DFT results

Cd7HgO8 in #65 | r2SCAN+D3(BJ) | mixing enthalpy with respect to Pnma HgO and Pnma CdO: 18.57 meV atom⁻¹